Calculated properties

[rev-vdW-DF2//r2SCAN+rVV10] low-cristobalite SiO2(101) carrying 4.9 single (Q³) SiOH groups per 100 Å², reaction O-AlBr2* + H2O → O-AlBr(OH)* + HBr (co-reactant's ligand exchange; following O-H* + AlBr3 → O-AlBr2* + HBr; the grafted Al is bonded to one O and one OH of the surface), 1.63 nm² cell (remark: not checked against measurements; includes a rearrangement of the surface): initial-state adsorption energy ΔE_ads (negative if energetically favourable) = -0.99 eV